Computed values

Formula; Symmetry; System; Theory; Volume [Å³ per atom]
YCu3Ga4O12; Im-3; -; DFT-r2SCAN; 9.7
Li8SnAs; P-3m1; no spin; DFT-PBE; 17.1